Computed values

According to HSE06-D3(BJ)//r2SCAN+rVV10 with a CCSD(T) cluster correction, the etch step (*N)3Si(NH2) + HF(g) + HF(g) → (*N)3SiF + HF(g) + NH3(g) (HF replacing NH2, with a second HF as the proton's relay) on (10-10) face of beta-Si3N4 carrying 4.5 NH2 and 4.5 NH groups per square nanometer (in-plane cell area of 1.32 nm²) (remark: r2SCAN+rVV10 missed its lab check on barriers; a higher saddle may lie on the way; the saddle covers only a later part of the step; the saddle covers only part of the step) has an activation energy from the adsorbed state of 1.10 eV, a transition state energy E_TS referenced to the free reactants of -0.51 eV and a backward activation energy E_a,b (adsorbed products as reference) of 1.27 eV.
According to PBEsol on r2SCAN+rVV10 geometries, an M-phase (P21/c) ZrO2 (-111) film with 6 layers of metal ions and vacuum on both sides (Zr-site Mg doping at mid-thickness, 1 Mg and 1 vacant O site per 44 Å² of film, uncapped) (remark: not checked against measurements) has an E_sol(Mg), rock-salt MgO consumed, monoclinic ZrO2 released of 1.879 eV per Mg and a magnitude of the doping-induced change in the vacuum-level step of 0.13 eV.